First-principles data

## aqueous [GeOF2]²⁻, trigonal pyramidal, singlet
B3LYP-D4/C-PCM with no outer waters results
germanium–fluorine bond length: 1.970 Å
length of the terminal Ge–oxo bond: 1.763 Å